Computed values

## disilicon dinitride oxide (Si$_2$ON$_2$) (Cmc2$_1$), Hf incorporated on the Si sublattice
r2SCAN meta-GGA results
remark: the spin is unsure
number of singly occupied orbitals in the +1 charge state: 1
number of singly occupied orbitals in the 0 charge state: 0.0
number of singly occupied orbitals in the -2 charge state: 0.0

## carbon (C) (Fd$\bar{3}$m), Be at a substitutional site
r2SCAN meta-GGA results
remark: the spin is unsure
number of singly occupied orbitals in the +1 charge state: 3
number of singly occupied orbitals in the -1 charge state: 1
number of singly occupied orbitals in the -2 charge state: 0.0
on-site magnetic moment of Be in the +1 charge state, integrated over the PAW sphere: 0.38 Bohr magnetons
on-site magnetic moment of Be in the -1 charge state, integrated over the PAW sphere: 0.12 Bohr magnetons

## α-quartz SiO2 (P3221), interstitial Zn
r2SCAN meta-GGA results
remark: the spin is unsure; a lower state may be missing
number of singly occupied orbitals in the +2 charge state: 0.0
number of singly occupied orbitals in the +1 charge state: 1
number of singly occupied orbitals in the 0 charge state: 0.0
number of singly occupied orbitals in the -2 charge state: 0.0
on-site magnetic moment of Zn in the +1 charge state, integrated over the PAW sphere: 0.42 Bohr magnetons

## Ge1 Si3 (P$\bar{4}$m2), Be incorporated on the Si sublattice, chemically ordered alloy, 2g lattice site, coordination shell of 2 Si and 2 Ge with mean radius 2.38 Å
r2SCAN meta-GGA results
number of singly occupied orbitals in the 0 charge state: 0.0
number of singly occupied orbitals in the -1 charge state: 1
number of singly occupied orbitals in the -2 charge state: 0.0
on-site magnetic moment of Be in the -1 charge state, integrated over the PAW sphere: 0.04 Bohr magnetons

## zirconium dioxide (ZrO$_2$) (P4$_2$/nmc), Si incorporated on the O sublattice
r2SCAN meta-GGA results
remark: a lower state may be missing
number of singly occupied orbitals in the -2 charge state: 0.0

## 3R-molybdenum disulphide, W interstitial
r2SCAN+rVV10 results
remark: the spin is unsure; a lower state may be missing
number of singly occupied orbitals in the +2 charge state: 0.0
number of singly occupied orbitals in the +1 charge state: 1
number of singly occupied orbitals in the 0 charge state: 0.0
on-site magnetic moment of W in the +1 charge state, integrated over the PAW sphere: 0.54 Bohr magnetons

## rhombohedral BaTiO3 (R3m), Cr on Ba's site
r2SCAN meta-GGA results
number of singly occupied orbitals in the +4 charge state: 0.0
number of singly occupied orbitals in the +3 charge state: 1
number of singly occupied orbitals in the +1 charge state: 3
number of singly occupied orbitals in the 0 charge state: 4
on-site magnetic moment of Cr in the +3 charge state, integrated over the PAW sphere: 1.06 Bohr magnetons
on-site magnetic moment of Cr in the +1 charge state, integrated over the PAW sphere: 2.66 Bohr magnetons

## monoclinic hafnia (P2$_1$/c), Ar interstitial
r2SCAN meta-GGA results
remark: the spin is unsure; a lower state may be missing
number of singly occupied orbitals in the +2 charge state: 0.0
number of singly occupied orbitals in the 0 charge state: 0.0
number of singly occupied orbitals in the -1 charge state: 1
on-site magnetic moment of Ar in the -1 charge state, integrated over the PAW sphere: -0.01 Bohr magnetons

## α-silicon nitride, Nb incorporated on the Si sublattice, Wyckoff 6c, CN = 4 (N), d$_{avg}$ = 1.74 Å
r2SCAN meta-GGA results
remark: the spin is unsure
number of singly occupied orbitals in the +1 charge state: 0.0
number of singly occupied orbitals in the 0 charge state: 1
number of singly occupied orbitals in the -1 charge state: 2
number of singly occupied orbitals in the -3 charge state: 0.0
on-site magnetic moment of Nb in the 0 charge state, integrated over the PAW sphere: 0.71 Bohr magnetons
on-site magnetic moment of Nb in the -1 charge state, integrated over the PAW sphere: 1.34 Bohr magnetons

## HZO (HfZrO$_4$) (P2$_1$), Si incorporated on the O sublattice, ordered alloy, 2a site coordinated by 2 Zr, 1 Hf and 1 O at an average distance of 2.21 Å
r2SCAN meta-GGA results
number of singly occupied orbitals in the +6 charge state: 0.0
number of singly occupied orbitals in the +2 charge state: 0.0
number of singly occupied orbitals in the +1 charge state: 1
number of singly occupied orbitals in the 0 charge state: 0.0
number of singly occupied orbitals in the -2 charge state: 0.0
on-site magnetic moment of Si in the +1 charge state, integrated over the PAW sphere: 0.09 Bohr magnetons

## anosovite-type tantalum(V) nitride, Ti interstitial
r2SCAN meta-GGA results
remark: the spin is unsure; a lower state may be missing
number of singly occupied orbitals in the +4 charge state: 0.0
number of singly occupied orbitals in the +3 charge state: 1
number of singly occupied orbitals in the +2 charge state: 2
number of singly occupied orbitals in the +1 charge state: 1
number of singly occupied orbitals in the 0 charge state: 0.0
on-site magnetic moment of Ti in the +3 charge state, integrated over the PAW sphere: 0.65 Bohr magnetons

## 2H-tungsten diselenide, Cl incorporated on the Se sublattice
r2SCAN+rVV10 results
number of singly occupied orbitals in the +1 charge state: 0.0
number of singly occupied orbitals in the 0 charge state: 1

## CuAu-ordered GaAlAs2 (P-4m2), interstitial P, an ordered alloy
r2SCAN meta-GGA results
remark: the spin is unsure; a lower state may be missing
number of singly occupied orbitals in the +1 charge state: 0.0
number of singly occupied orbitals in the 0 charge state: 1
number of singly occupied orbitals in the -1 charge state: 0.0
on-site magnetic moment of P in the 0 charge state, integrated over the PAW sphere: 0.11 Bohr magnetons

## rocksalt magnesia, Ga incorporated on the Mg sublattice
r2SCAN meta-GGA results
number of singly occupied orbitals in the +1 charge state: 0.0
number of singly occupied orbitals in the 0 charge state: 1

## zinc telluride (ZnTe) (F$\bar{4}$3m), H incorporated on the Te sublattice
r2SCAN+rVV10 results
number of singly occupied orbitals in the +1 charge state: 0.0
number of singly occupied orbitals in the -1 charge state: 0.0
number of singly occupied orbitals in the -2 charge state: 1
on-site magnetic moment of H in the -2 charge state, integrated over the PAW sphere: 0.00 Bohr magnetons

## diamond-cubic germanium, S at a substitutional site
r2SCAN meta-GGA results
number of singly occupied orbitals in the +2 charge state: 0.0
number of singly occupied orbitals in the +1 charge state: 1
number of singly occupied orbitals in the 0 charge state: 0.0
on-site magnetic moment of S in the +1 charge state, integrated over the PAW sphere: 0.10 Bohr magnetons

## zincblende indium(III) arsenide (F$\bar{4}$3m), W incorporated on the In sublattice
r2SCAN+rVV10 results
remark: the spin is unsure
number of singly occupied orbitals in the +1 charge state: 2
on-site magnetic moment of W in the +1 charge state, integrated over the PAW sphere: 1.52 Bohr magnetons

## cubic yttria (Ia$\bar{3}$), Cu incorporated on the Y sublattice, substitutional site 8a, coordination number 6 with O ligands, mean bond length at the site 2.28 Å
r2SCAN meta-GGA results
remark: the spin is unsure
number of singly occupied orbitals in the +2 charge state: 0.0
number of singly occupied orbitals in the +1 charge state: 1
number of singly occupied orbitals in the 0 charge state: 2
number of singly occupied orbitals in the -1 charge state: 1
number of singly occupied orbitals in the -2 charge state: 0.0
on-site magnetic moment of Cu in the +1 charge state, integrated over the PAW sphere: 0.40 Bohr magnetons

## zincblende GeSi, Cr interstitial
r2SCAN meta-GGA results
remark: a lower state may be missing
number of singly occupied orbitals in the +1 charge state: 5
number of singly occupied orbitals in the 0 charge state: 4
on-site magnetic moment of Cr in the +1 charge state, integrated over the PAW sphere: 3.44 Bohr magnetons
on-site magnetic moment of Cr in the 0 charge state, integrated over the PAW sphere: 3.11 Bohr magnetons

## rutile titania, Mn interstitial
r2SCAN meta-GGA results
remark: a lower state may be missing
number of singly occupied orbitals in the +7 charge state: 0.0
number of singly occupied orbitals in the +6 charge state: 1
number of singly occupied orbitals in the +4 charge state: 3
number of singly occupied orbitals in the +2 charge state: 3
number of singly occupied orbitals in the +1 charge state: 0.0
on-site magnetic moment of Mn in the +6 charge state, integrated over the PAW sphere: 1.35 Bohr magnetons

## ferroelectric LiTaO3 (R3c), F on O's site
r2SCAN meta-GGA results
number of singly occupied orbitals in the +1 charge state: 0.0
number of singly occupied orbitals in the 0 charge state: 1

## zincblende aluminium phosphide (F$\bar{4}$3m), Ru interstitial
r2SCAN meta-GGA results
remark: the spin is unsure; a lower state may be missing
number of singly occupied orbitals in the +2 charge state: 0.0
number of singly occupied orbitals in the +1 charge state: 1
number of singly occupied orbitals in the 0 charge state: 2
number of singly occupied orbitals in the -2 charge state: 0.0
on-site magnetic moment of Ru in the +1 charge state, integrated over the PAW sphere: 0.71 Bohr magnetons
on-site magnetic moment of Ru in the 0 charge state, integrated over the PAW sphere: 1.38 Bohr magnetons

## Al7 N8 Sc1 (Cm), Si incorporated on the Sc sublattice, ordered phase of the alloy
r2SCAN meta-GGA results
number of singly occupied orbitals in the +1 charge state: 0.0
number of singly occupied orbitals in the 0 charge state: 1

## rhombohedral perovskite LAO, Ru incorporated on the Al sublattice
r2SCAN meta-GGA results
remark: the spin is unsure
number of singly occupied orbitals in the +3 charge state: 2
number of singly occupied orbitals in the +2 charge state: 3
number of singly occupied orbitals in the +1 charge state: 2
number of singly occupied orbitals in the 0 charge state: 1
number of singly occupied orbitals in the -1 charge state: 0.0
on-site magnetic moment of Ru in the +3 charge state, integrated over the PAW sphere: 1.52 Bohr magnetons

## Al7 Ga1 N8 (Cm), P incorporated on the N sublattice, chemically ordered alloy, host site 2a with 3 Al/1 Ga coordination, d$_{avg}$ = 1.91 Å
r2SCAN meta-GGA results
number of singly occupied orbitals in the +6 charge state: 0.0
number of singly occupied orbitals in the +1 charge state: 1
number of singly occupied orbitals in the 0 charge state: 0.0

## wurtzite cadmium sulphide, Si incorporated on the S sublattice
r2SCAN+rVV10 results
remark: the spin is unsure
number of singly occupied orbitals in the +4 charge state: 0.0
number of singly occupied orbitals in the +2 charge state: 0.0
number of singly occupied orbitals in the +1 charge state: 1
number of singly occupied orbitals in the -1 charge state: 1
on-site magnetic moment of Si in the +1 charge state, integrated over the PAW sphere: 0.18 Bohr magnetons
on-site magnetic moment of Si in the -1 charge state, integrated over the PAW sphere: 0.19 Bohr magnetons

## 3C-silicon carbide (F$\bar{4}$3m), Cu incorporated on the C sublattice
r2SCAN meta-GGA results
remark: the spin is unsure
number of singly occupied orbitals in the +3 charge state: 0.0
number of singly occupied orbitals in the +2 charge state: 1
on-site magnetic moment of Cu in the +2 charge state, integrated over the PAW sphere: 0.15 Bohr magnetons

## α-arsenic selenide, W interstitial
r2SCAN+rVV10 results
remark: the spin is unsure; a lower state may be missing
number of singly occupied orbitals in the +3 charge state: 3
number of singly occupied orbitals in the +2 charge state: 0.0
number of singly occupied orbitals in the +1 charge state: 1
number of singly occupied orbitals in the 0 charge state: 0.0
number of singly occupied orbitals in the -2 charge state: 0.0
on-site magnetic moment of W in the +3 charge state, integrated over the PAW sphere: 2.19 Bohr magnetons

## zircon-type ZrSiO$_4$, Y incorporated on the Zr sublattice
r2SCAN meta-GGA results
number of singly occupied orbitals in the 0 charge state: 1
number of singly occupied orbitals in the -1 charge state: 0.0

## cristobalite-like germanium diselenide (I$\bar{4}$2d), Fe incorporated on the Ge sublattice
r2SCAN+rVV10 results
number of singly occupied orbitals in the +1 charge state: 3
number of singly occupied orbitals in the 0 charge state: 4
number of singly occupied orbitals in the -1 charge state: 5
number of singly occupied orbitals in the -2 charge state: 4
on-site magnetic moment of Fe in the +1 charge state, integrated over the PAW sphere: 3.07 Bohr magnetons
on-site magnetic moment of Fe in the 0 charge state, integrated over the PAW sphere: 3.28 Bohr magnetons

## orthorhombic PZO, Cd incorporated on the Pb sublattice, 4h lattice site, first shell of 8 O atoms, mean neighbour separation 2.73 Å
r2SCAN meta-GGA results
number of singly occupied orbitals in the +1 charge state: 1
number of singly occupied orbitals in the 0 charge state: 0.0
number of singly occupied orbitals in the -2 charge state: 0.0

## α-Ga2O3 (R-3c), interstitial Co
r2SCAN meta-GGA results
remark: a lower state may be missing
number of singly occupied orbitals in the +4 charge state: 1
number of singly occupied orbitals in the +3 charge state: 0.0
number of singly occupied orbitals in the +1 charge state: 2
on-site magnetic moment of Co in the +4 charge state, integrated over the PAW sphere: 0.78 Bohr magnetons
on-site magnetic moment of Co in the +1 charge state, integrated over the PAW sphere: 1.86 Bohr magnetons